Simulation summary

ordered Ga0.6Al0.4P (space group C2), Sn_P defect (site 3 of 3), 1 in 15 by r2SCAN -> substitution energy 2.8 eV
strontium scandium silver telluride (SrScAgTe3) (space group P21/m), Mg_Ag defect, 1 in 4 by PBEsol -> substitution energy -0.4 eV
Hf3Ta2S3Se7 (space group P3m1), I_Se defect (site 4 of 7), 1 in 21 by r2SCAN+D3(BJ) -> substitution energy 0.6 eV
PdPtGe (space group P63mc), Al substituting for Ge, 1 in 12 by PBEsol -> substitution energy -0.8 eV
Sr3Sn5 intermetallic (space group Cmcm), Ga_Sn defect (11-fold site), 1 in 20 by optB88-vdW (remark: doubtful: it includes the strain energy of another functional's geometry) -> substitution energy 0.1 eV
AgCu2PS4 (space group Pmn21), Cd_Ag defect, 1 in 4 by HSE06 (remark: doubtful: it includes the strain energy of another functional's geometry) -> substitution energy 0.9 eV
Ta3Nb5P8 (space group Cm), Bi substituting for P (site 4 of 8), 1 in 16 by MACE-MPA-0 (machine-learned potential) -> substitution energy 3.7 eV
La3Pt9ZnB2 (space group P-3m1), Cl substituting for B, 1 in 4 by OFR2 (remark: doubtful: it includes the strain energy of another functional's geometry) -> substitution energy 1.0 eV
Pt5SSe4Te5 (space group P3m1), P_Se defect (site 4 of 4), 1 in 12 by SOGGA11 (remark: doubtful: it includes the strain energy of another functional's geometry) -> substitution energy -0.2 eV
NbRh2Pt intermetallic (space group P4/mmm), Ti_Nb defect, 1 in 8 by HSE06 -> substitution energy -0.8 eV
L12 CrPt3 (space group Pm-3m), Cu substituting for Cr, 1 in 8 by r2SCAN+rVV10 (remark: doubtful) -> substitution energy 0.8 eV
LaMnIn5 intermetallic (space group P4/mmm), Hg_In defect (12-fold site), 1 in 20 by r2SCAN (remark: doubtful) -> substitution energy 0.1 eV
barium rhodium antimonide (BaRh2Sb) (space group R-3m), Ge_Sb defect, 1 in 8 by rev-vdW-DF2 (remark: doubtful: it includes the strain energy of another functional's geometry) -> substitution energy -0.3 eV
W4STe7 (space group P3m1), I substituting for Te (site 1 of 7), 1 in 28 by r2SCAN (remark: doubtful: it includes the strain energy of another functional's geometry) -> substitution energy 1.0 eV
calcium palladium zinc germanide (Ca2Pd4ZnGe3) (space group P-4m2), Ag_Pd defect (site 1 of 3), 1 in 16 by rev-vdW-DF2 (remark: doubtful: it includes the strain energy of another functional's geometry) -> substitution energy 1.0 eV
Cd2Zn6S5Te3 (space group P3m1), Cu substituting for Zn (site 5 of 6), 1 in 18 by BEEF-vdW (remark: doubtful: it includes the strain energy of another functional's geometry) -> substitution energy 0.8 eV
ordered Si0.5Ge0.5 (space group P1), Bi_Si defect (site 6 of 7), 1 in 14 by LDA (remark: doubtful: it includes the strain energy of another functional's geometry) -> substitution energy 1.4 eV
Sn4Ge5Si7 (space group Cm), P substituting for Si (site 1 of 7), 1 in 14 by r2SCAN -> substitution energy 0.3 eV
scandium molybdenum silicide (Sc2MoSi2) (space group P4/mbm), Nb_Sc defect, 1 in 12 by HSE06 -> substitution energy 0.0 eV
W2V2S7Se (space group P3m1), As substituting for S (site 6 of 7), 1 in 21 by HSE06+D3(BJ) (remark: doubtful: it includes the strain energy of another functional's geometry) -> substitution energy 2.4 eV
TiGeO4 (space group P21212), Si_Ge defect, 1 in 8 by r2SCAN -> substitution energy -2.8 eV
Ti5Ge2Bi (space group Fmmm), As_Ge defect, 1 in 8 by r2SCAN+SOC (remark: doubtful: it includes the strain energy of another functional's geometry) -> substitution energy -0.8 eV
NbRh2Cu (space group P4/mmm), Ni substituting for Cu, 1 in 8 by SevenNet-l3i5 (machine-learned potential) -> substitution energy -0.4 eV
orthorhombic HgO, As_Hg defect, 1 in 16 by optB88-vdW (remark: doubtful: it includes the strain energy of another functional's geometry) -> substitution energy -1.0 eV